DFT results

Calculations on aqueous [Ce(C5H7O2)(OH)(H2O)6]²⁺ (tricapped trigonal prismatic, singlet, ligand bound by 2 carbonyl O; ligand, in any protonation state: acetylacetonate) with ωB97M-V/SMD//B3LYP-D4 with no outer waters yield a lowest Wiberg bond order from Ce to the ligand's carbonyl O of 0.56, a highest Wiberg bond order from Ce to the ligand's carbonyl O of 0.69, a Wiberg bond order from Ce to hydroxide of 1.22, a lowest Wiberg bond order from Ce to water of 0.28 and a highest Wiberg bond order from Ce to water of 0.35.